{"formula": "bare wurtzite ZnO(10-10)", "case": "ordered monolayer of the phosphonic acid C2H7O3P (R-PO(OH)2 → RPO3H* + H*, R = ethyl, H* on a surface anion), 2.39 molecules per nm², 2 per cell", "xc": "rev-vdW-DF2", "remark": "this kind of calculation missed its lab check; such changes were mostly too negative; protons moved, so the layer isn't quite the equation's product", "work function shift relative to the uncoated surface, from the vacuum potential step in the absence of band bending [eV]": -0.19}
{"formula": "bare θ-TaN(0001), ending in Ta", "case": "ordered monolayer of the amine C8H19N (R-NH2 → RNH2*, R = octyl), 3.84 molecules per nm², 2 per cell", "xc": "BEEF-vdW on rev-vdW-DF2 geometries", "remark": "this kind of calculation missed its lab check; such changes were mostly too negative", "WF shift vs. uncoated substrate [eV]": -2.53}
{"formula": "pristine Ni(111)", "case": "ordered monolayer of the sulfonic acid C4H10O3S (R-SO3H → RSO3* + ½ H2, R = butyl), molecular coverage 3.21 nm⁻², 1 per periodic cell", "xc": "optB88-vdW on rev-vdW-DF2 geometries", "remark": "this kind of calculation missed its lab check; such changes were mostly too negative; noisy by about 0.05 eV", "WF shift vs. uncoated substrate [eV]": -0.05}
{"formula": "bare β-Mo2N(001)", "case": "ordered monolayer of the carboxylic acid C19H38O2 (R-COOH → RCOO* + ½ H2, R = octadecyl), 3.69 molecules per nm², 2 per cell", "xc": "r²SCAN+rVV10 on rev-vdW-DF2 geometries", "remark": "this kind of calculation missed its lab check; r2SCAN+rVV10's magnetism here may be an artefact; such changes were mostly too negative", "WF shift vs. uncoated substrate [eV]": -0.82}
{"formula": "bare rutile TiO2(110)", "case": "ordered monolayer of the carboxylic acid C7H6O2 (R-COOH → RCOO* + H*, R = phenyl, H* on a surface anion), 3.49 molecules per nm², 2 per cell", "xc": "r²SCAN+rVV10 on rev-vdW-DF2 geometries", "remark": "this kind of calculation missed its lab check; sensitive to the slab's thickness; such changes were mostly too negative", "work function shift relative to the uncoated surface, from the vacuum potential step in the absence of band bending [eV]": -1.70}
{"formula": "adsorbate-free hexagonal-phase La2O3(0001)", "case": "ordered monolayer of the thiol C4H10S (R-SH → RS* + H*, R = butyl, H* on a surface anion), molecular coverage 3.74 nm⁻², 2 per periodic cell", "xc": "rev-vdW-DF2", "remark": "this kind of calculation missed its lab check; such changes were mostly too negative; includes a rearrangement of the surface", "work function shift relative to the uncoated surface, from the vacuum potential step in the absence of band bending [eV]": -0.44}
{"formula": "clean AlN(10-10) surface", "case": "ordered monolayer of the carboxylic acid C8H8O2 (R-COOH → RCOO* + H*, R = benzyl, H* on a surface anion), molecular coverage 4.32 nm⁻², 2 per periodic cell", "xc": "BEEF-vdW on rev-vdW-DF2 geometries", "remark": "this kind of calculation missed its lab check; such changes were mostly too negative", "work function shift relative to the uncoated surface, from the vacuum potential step in the absence of band bending [eV]": -0.65}
{"formula": "pristine Pt(111)", "case": "ordered monolayer of the carboxylic acid C7HF5O2 (R-COOH → RCOO* + ½ H2, R = pentafluorophenyl), molecular coverage 4.28 nm⁻², 2 per periodic cell", "xc": "rev-vdW-DF2", "remark": "this kind of calculation missed its lab check; such changes were mostly too negative", "WF shift vs. uncoated substrate [eV]": -0.37}
{"formula": "adsorbate-free β-phase Ga2O3(010)", "case": "ordered monolayer of the carboxylic acid C5H10O2 (R-COOH → RCOO* + H*, R = butyl, H* on a surface anion), molecular coverage 1.46 nm⁻², 1 per periodic cell", "xc": "BEEF-vdW on rev-vdW-DF2 geometries", "remark": "this kind of calculation missed its lab check; such changes were mostly too negative", "work function shift relative to the uncoated surface, from the vacuum potential step in the absence of band bending [eV]": -1.35}
{"formula": "pristine Ag(111)", "case": "ordered monolayer of the phosphonic acid C11H25O4P (R-PO(OH)2 → RPO3H* + ½ H2, R = 11-hydroxyundecyl), molecular coverage 3.47 nm⁻², 1 per periodic cell", "xc": "BEEF-vdW on rev-vdW-DF2 geometries", "remark": "this kind of calculation missed its lab check; such changes were mostly too negative", "WF shift vs. uncoated substrate [eV]": 0.09}
{"formula": "pristine Nb(110)", "case": "ordered monolayer of the amine C4H11N (R-NH2 → RNH2*, R = butyl), molecular coverage 4.34 nm⁻², 1 per periodic cell", "xc": "optB88-vdW on rev-vdW-DF2 geometries", "remark": "this kind of calculation missed its lab check; such changes were mostly too negative; noisy by about 0.05 eV", "WF shift vs. uncoated substrate [eV]": -2.48}
{"formula": "pristine Cu(110)", "case": "ordered monolayer of the phosphonic acid C10H6F17O3P (R-PO(OH)2 → RPO3H* + ½ H2, R = 1H,1H,2H,2H-perfluorodecyl), molecular coverage 2.79 nm⁻², 1 per periodic cell", "xc": "BEEF-vdW on rev-vdW-DF2 geometries", "remark": "this kind of calculation missed its lab check; such changes were mostly too negative; a thicker slab binds a little more weakly", "WF shift vs. uncoated substrate [eV]": 0.26}